Simulation summary

According to DFT-PBEsol, the point defect Mo_Hf (next to 3 C and 3 N) in Hf2ZrCN2 [P3m1] (1 out of 8) has an electronic density of states near the Fermi level (within about 0.4 eV) of 0.277 states/eV per atom.